Computed values

initially clean Cu(111) surface with S at a coverage of 4.6 × 10¹⁴ cm⁻², recoil ejection of S from the surface, T = 0 K, cell area A = 0.66 nm², outward recoil ⊥ surface, outermost S bound to 3 substrate Cu atoms
functional: r2SCAN molecular dynamics
remark: not checked against measurements
estimated residual outward kinetic energy of S after escape, for a recoil energy of 4.938 eV: 0.10 eV
estimated residual outward kinetic energy of S after escape, for a recoil energy of 6.653 eV: 1.96 eV